## HfI4 adsorbed on the clean Cu(111) surface, coverage 1.14 per nm², intact
r2SCAN+rVV10 results
shortest bond from adsorbate Hf to surface Cu: 2.39 Å
shortest bond from adsorbate I to surface Cu: 2.75 Å
largest change in Hf-I bond length on adsorption: 0.254 Å